| Compound | Space group | Case | Theory | Remark | Density of states within about 0.2 eV of the Fermi energy [states/eV per atom] |
|---|---|---|---|---|---|
| Cs2KVBr6 | Fm-3m | on the lattice of Cs2KVCl6 | AM05 | doubtful: the average over energy may be far from the value at the Fermi level itself, and can even change the other way | 0.704 |